Calculated properties

| formula | symmetry | case | method | remark | result |
|---|---|---|---|---|---|
| CdZn2Te3 | Cc | - | r²SCAN+rVV10, without spin-orbit coupling, over all directions | - | electron band mass 0.11 m₀ |
| Zr6N5 | C2/m, #12 | He interstitial | DFT-r2SCAN | in a cell of 22 atoms | binding energy E_b of one inserted He atom -3.02 eV; relaxation volume Ω_rel of an interstitial helium atom 4.2 Å3 |
| MgZnSi2P4 | I-4 | - | DFT-r2SCAN | - | shear modulus 47 GPa; Young's modulus of elasticity 119 GPa |
| K2Zn2O3 | P21/c | interstitial H | derived from HSE06, and from a hydrogen-like model (on r²SCAN's band mass), and from the study of a defect (r²SCAN, against HSE06's band edges) | - | H⁺ formation energy at the hydrogen donor level 1.96 eV |
| (100)-oriented Cu2MnTe2 surface | F-43m, #216 | - | DFT-r2SCAN | - | ionisation energy 4.7 eV |
| (111)-oriented TaZn2Ga surface | P4/mmm, #123 | - | DFT-r2SCAN | - | vacuum work function 4.7 eV |
| (100)-oriented LaNi2SnSb surface | P4/nmm, #129 | no spin | DFT-r2SCAN | - | vacuum work function 4.1 eV |
| Cd5OS4 | I-4m2 | - | DFT-HSE06 | - | theoretical E_g (direct) 1.80 eV |